Simulation summary

Formula, Symmetry, Method, Formation energy from the elements [eV/atom]
PbGe2SSe2, P-3m1, PBEsol, -0.32